Calculated properties

Task: estimate the HSE12s+SOC result for the (100) surface plane of perovskite LuGaO₃ (thickness t = 11.0 Å).
Answer: ionisation energy 7.5 eV

Task: estimate the HSE06+D3(BJ) result for a sheet of V2O5 in P21/c (1 layer).
Answer: ionisation energy 10.0 eV

Task: estimate the HSE06 hybrid DFT result for the (100) surface plane of Li₂BaGeO₄ in No. 121 (thickness t = 13.4 Å).
Answer: ionisation energy 6.8 eV

Q: What does r2SCAN meta-GGA give for the (100) surface plane of InAl₄P₅ in No. 82 (thickness t = 17.5 Å)?
A: The ionisation energy is 5.2 eV.

Q: What does HSEsol give for a thin film exposing the (001) face of MgZrN₂ (~11 Å slab cut parallel to {11-20} of the hexagonal parent structure, with Ca occupying the outermost Mg sites)?
A: The ionisation energy is 3.6 eV.

Q: What does rMS-RPBEl give for the (001) surface of Li2TeS3 in P21/c (11.5 Å film)?
A: The ionisation energy is 5.4 eV.

Task: estimate the DFT (PBEsol) result for the (112̄0) surface plane of InGa₄P₄As in No. 160 (thickness t = 3.9 Å).
Answer: ionisation energy 5.5 eV

Task: estimate the r2SCAN meta-GGA result for the (001) surface of β-PbO2 in P42/mnm (3.4 Å film).
Answer: ionisation energy 8.2 eV

Task: estimate the DFT (PBEsol) result for an ultrathin sheet of Sn₂Ge₂S₃Se₅ (remark: doubtful).
Answer: ionisation energy 6.0 eV

Task: estimate the r2SCAN+D3(BJ) result for an ultrathin sheet of Hf₂ZrS₂Se₄ in No. 12 (1-layer-thick film).
Answer: ionisation energy 6.1 eV

Q: What does HSE06 hybrid DFT give for the (112̄0) surface plane of CaZnSbH in No. 166 (thickness t = 6.5 Å)?
A: The ionisation energy is 4.6 eV.

Task: estimate the DFT (PBEsol) result for the (100) surface plane of Ag₂ClBr in No. 42 (thickness t = 5.6 Å).
Answer: ionisation energy 5.9 eV

Task: estimate the r2SCAN meta-GGA result for the (11-20) surface of ScMoO2 in R-3m (6.0 Å film).
Answer: ionisation energy 1.8 eV

Task: estimate the r2SCAN meta-GGA result for the (001) surface of CaSe2O5 in C2/c (10.7 Å film).
Answer: ionisation energy 6.8 eV

Task: estimate the DFT (PBEsol) result for the (110) surface plane of K₅HBr₄ in No. 139 (thickness t = 13.0 Å).
Answer: ionisation energy 4.4 eV

Q: What does r2SCAN meta-GGA give for the (110) surface plane of InGa₂Sb₃ in No. 36 (thickness t = 13.0 Å)?
A: The ionisation energy is 4.8 eV.

Task: estimate the DFT (PBEsol) result for the (010) surface plane of Ba₂Se₃ in No. 2 (thickness t = 14.7 Å).
Answer: ionisation energy 3.6 eV

Task: estimate the r2SCAN meta-GGA result for the (001) surface plane of CaMgGe in No. 62 (thickness t = 12.4 Å).
Answer: ionisation energy 2.6 eV

Q: What does r2SCAN meta-GGA give for an ultrathin sheet of plutonium(III) chloride?
A: The ionisation energy is 6.0 eV.

Q: What does HSE06 hybrid DFT give for the (100) surface plane of Sr₃AsSb in No. 59 (thickness t = 9.5 Å)?
A: The ionisation energy is 3.3 eV.

Q: What does r2SCAN meta-GGA give for S on the Cl site (S(Cl)) in a sheet of lithium hexachlorohafnate (1/24 substitution)?
A: The ionisation energy is 7.4 eV.

Q: What does r2SCAN+D3(BJ) give for the (11-20) surface of Ga5NP3As in R3m (3.8 Å film)?
A: The ionisation energy is 5.9 eV.

Q: What does vdW-DF3-opt2 give for the (100) surface plane of SrLaAgSe₃ in No. 11 (thickness t = 22.9 Å)?
A: The ionisation energy is 5.4 eV.

Q: What does r2SCAN meta-GGA give for the (001) surface of RbAu2AsS4 in I222 (8.6 Å film)?
A: The ionisation energy is 5.8 eV.

Q: What does HISS give for Ge on the Sb site (Ge(Sb)) (5-fold site) in a sheet of InSb₂S₄F (1/8 substitution) (remark: doubtful)?
A: The ionisation energy is 6.2 eV.

Q: What does HSE06+D3 give for a sheet of HgGaTeI in P3m1 (3 layers) (remark: doubtful)?
A: The ionisation energy is 4.8 eV.

Task: estimate the SG4 result for an ultrathin sheet of AlSCl in No. 156 (3-layer slab) (remark: doubtful).
Answer: ionisation energy 7.7 eV

Q: What does HSE06 hybrid DFT give for the (110) surface plane of Rb₂MgCdF₆ in No. 225 (thickness t = 11.9 Å)?
A: The ionisation energy is 8.3 eV.

Task: estimate the r2SCAN+SOC result for the (100) surface of In2Al3P2As3 in C2 (13.6 Å film).
Answer: ionisation energy 4.9 eV

Task: estimate the HSE06 hybrid DFT result for the (100) surface plane of Cs₂PdHgCl₆ in No. 139 (thickness t = 7.4 Å).
Answer: ionisation energy 7.0 eV

Q: What does HSE03 give for the (110) surface plane of RbInPo in No. 63 (thickness t = 8.9 Å) (remark: doubtful: this k-mesh is coarse for a metal)?
A: The ionisation energy is 4.2 eV.

Q: What does r2SCAN meta-GGA give for the (100) surface plane of SrTiN₂ in No. 129 (thickness t = 17.3 Å)?
A: The ionisation energy is 3.6 eV.